DFT results

compound; space group; theory; remark; highest-frequency Γ mode without LO–TO splitting [cm-1]
AuAg4Zn4; I4/mmm; SevenNet-0 (machine-learned potential); without LO-TO splitting; 134
Cd₄HgS₄Te; Imm2, No. 44; PET-OMat-S (machine-learned potential); without LO-TO splitting; 259
LaNi₄Ge₂ (lanthanum nickel germanide); I4/mcm, No. 140; MACE-MPA-0 (machine-learned potential); without LO-TO splitting; 253
AlSiO₃; P3̄1m, No. 162; SevenNet-l3i5 (machine-learned potential); without LO-TO splitting; 769
Ti-Au-Cu compound TiAu₂Cu; P4/mmm, No. 123; DFT-PBEsol; without LO-TO splitting; 208
ordered Hf₀.₅Ti₀.₅S₂; C2/m, No. 12; PET-MAD-S 1.6+D3(BJ) (machine-learned potential); without LO-TO splitting; 358
TeSeF; P1̄, No. 2; rVV10; without LO-TO splitting; 239
Zr₂NiGe₂ (zirconium nickel germanide); C2/m, No. 12; PET-OMat-S (machine-learned potential); without LO-TO splitting; 297
Ir-Rh-Pd compound IrRhPd; P3̄m1, No. 164; DFT-PBEsol; without LO-TO splitting; 239
Mg-Sc-Ag-Zn compound MgSc₄AgZn₂; R3̄m, No. 166; MACE-MPA-0 (machine-learned potential); without LO-TO splitting; 250
CoCrS₂Br₂; P2₁/m, No. 11; rev-vdW-DF2; without LO-TO splitting; 381
MgSc₅N₆ (magnesium scandium nitride); C2/m, No. 12; DFT-PBEsol; without LO-TO splitting; 621
Fe-Co compound Fe₆Co; I4/mmm, No. 139; MACE-MPA-0 (machine-learned potential); without LO-TO splitting; 259
SnSi₈C; R3m, No. 160; DFT-PBEsol; without LO-TO splitting; 719
La6NiSn2; Fm-3m; DFT-PBEsol; without LO-TO splitting; 169
trirutile ZnTa₂O₆; -; DFT-PBEsol; without LO-TO splitting; 875
WNi8; I4/mmm; PET-OMat-S (machine-learned potential); without LO-TO splitting; 287
Fe-Pt-Ni compound Fe₂PtNi; R3̄m, No. 166; DFT-PBEsol; without LO-TO splitting; 267
CdSnGe2O6; C2/c; DFT-PBEsol; without LO-TO splitting; 779
Sr-Cu-Ga-Al compound SrCuGa₂Al; I4̄m2, No. 119; MACE-MPA-0 (machine-learned potential); without LO-TO splitting; 249
BeCdSe₂ (beryllium cadmium selenide); I4̄2d, No. 122; DFT-PBEsol; without LO-TO splitting; 505
Hf-Ti-In compound Hf₃Ti₂In; Cmmm, No. 65; DFT-PBEsol; without LO-TO splitting; 221
Ru-Co-Cu-Al compound RuCo₂CuAl₄; I4/mmm, No. 139; PET-OMat-S (machine-learned potential); without LO-TO splitting; 374
MgY3N; R-3c; SevenNet-l3i5 (machine-learned potential); "doubtful; without LO-TO splitting"; 401
Sr-Pd-Ga compound Sr₂PdGa₃; P6̄m2, No. 187; PET-MAD-S 1.6 (machine-learned potential); without LO-TO splitting; 219
Ta4W5; I4/mmm; DFT-PBEsol; without LO-TO splitting; 202
Ta-Rh-Ga compound TaRh₂Ga; P4/mmm, No. 123; DFT-PBEsol; without LO-TO splitting; 224
Ti-Bi compound TiBi₄; C2/c, No. 15; PET-MAD-S 1.6 (machine-learned potential); without LO-TO splitting; 239
HfNb₂C₃ (hafnium niobium carbide); P3̄m1, No. 164; MACE-MPA-0 (machine-learned potential); without LO-TO splitting; 630
V4Mo4Cr; I4/mmm; MACE-MPA-0 (machine-learned potential); without LO-TO splitting; 304
Ti-Fe-Al compound TiFe₃Al₂; P4/mmm, No. 123; PET-OMat-S (machine-learned potential); without LO-TO splitting; 337
SrInN; P4/nmm; DFT-PBEsol; without LO-TO splitting; 600